Computed values

Measurements on MoO3 (Pnma) find an electronic permittivity of 5.7. We ran HSE06 with independent particles on molybdenum trioxide in I23 (wavelength: 193) and found that its α at 193 nm based on the HSE06 electronic structure is 107.02 per μm, its electronic dielectric constant ε∞ (HSE06, IPA) is 5.25 and its Vd (HSE06 bands) is 14.7. When MgAl5 in P6_3/mmc is calculated with DFT (r2SCAN), the magnetic moment is 0.00 μB per atom. When Sr3Ti3O8 in Pmmm is calculated with DFT (r2SCAN), the volume is 12.8 Å³/atom. We ran r²SCAN+U on CaCo5O10 in P-1 and found that its enthalpy of formation is -1.35 eV/atom. When HfTiSn2O6 in R3 is calculated with hybrid DFT (HSE06), the theoretical minimum direct energy gap is 3.26 eV, the theoretical SOC-corrected band gap is 2.78 eV, the density is 5.06 g cm⁻³ and the ΔE vs. competing phases is 64 meV per atom. When Sr8Al4TaNb3O24 in Pm-3m is calculated with Meep, on r²SCAN with the gap of HSE06, the wire-grid polarizer extinction ratio at 193 nm is 36.1 dB and the pass-axis transmittance of the wire grid at 193 nm is 28 %. We ran DFT (r2SCAN) on the (01-1) surface of Na4SnO4 in P-1 and found that its E_surf is 0.60 J/m². We ran DFT (r2SCAN) on Gd3NiSb3 in Imm2 and found that its density is 7.87 g cm⁻³, its ΔE vs. competing phases is 15 meV per atom, its energy of cohesion is 4.64 eV/atom and its Fermi-level density of states is 0.15 per eV per atom. When Mn17Fe12 in I-43m (double counting: fixed, bands: r2scan, kelvin: 600) is calculated with r²SCAN+DMFT at 600 K with a fixed double counting, paramagnetic, with an assumed rate for phonons, the ρ(T = 600 K) calculated within DMFT is 125 micro-ohm cm and the thermoelectric power calculated within DMFT at 600 K is -5 μV K⁻¹. When Mg6B11N2 in R-3m is calculated with DFT (r2SCAN), the magnetic moment is 0.00 μB per atom. We ran the Bethe-Salpeter equation for an X-ray absorption spectrum (on r²SCAN's bands) on NbNOF6 in P-1 and found that its BSE-calculated cross-section σ at the first peak of the oxygen K-edge NEXAFS spectrum is 9.99 Mb. When CaHg2 in P6/mmm is calculated with DFT (r2SCAN), the volume is 25.2 Å³/atom. We ran hybrid DFT (HSE06) on PZT 50/50 in P4mm and found that its enthalpy of formation is -2.45 eV/atom. When Hf4Nb2O13 in Ima2 is calculated with hybrid DFT (HSE06), the theoretical bandgap is 3.53 eV. When Ba3InAsP2 in Cmce is calculated with DFT (r2SCAN), the density is 4.72 g cm⁻³, the ΔE vs. competing phases is 28 meV per atom and the energy of cohesion is 3.74 eV/atom. When BaCaMg4Bi4 in P-3m1 is calculated with DFT (r2SCAN), the volume is 32.2 Å³/atom.